{"compound": "HfO2", "space_group": "Pca21", "system": "W on Hf's site, charge -1, spin 3/2, about C1 symmetry, nucleus: O with 3 Hf at 2.10 to 2.23 Å and 1 W at 2.23 Å, 2.23 Å from the atom with the most spin", "method": "PBEsol on HSE06 geometries", "remark": "the electron may be partly the host's own", "¹⁷O A_iso [MHz]": -3.54, "¹⁷O anisotropic HFCC A_aniso (A∥ = A_iso + 2A_aniso) [MHz]": 1.40, "¹⁷O quadrupole coupling constant [MHz]": -1.77, "Voronoi atomic spin population ρ [electrons]": 0.078}